Calculated properties

Calculations on Ni$_\text{Fe}$ in ReFeAs (space group P-62m) (with 16.7% nickel) with r²SCAN yield a density of electronic states g(E) within roughly 0.4 eV on either side of the Fermi level of 0.632 states/eV per atom, a spin polarization P close to the Fermi level of 0.96 %, a net spin magnetisation per cell of 4.176 μB and a maximum spin magnetic moment on a single atom of 1.625 μB.